YNi2Al3 (P6/mmm), -3% biaxial strain in the (11-20) plane by DFT (PBEsol) -> elastic strain energy 23.25 meV per atom, half-trace of the in-plane stress tensor (compression negative) -8.184 GPa
AlAs2In2Sb (No. 44) by DFT (PBE) -> calculated E_gap 0.00 eV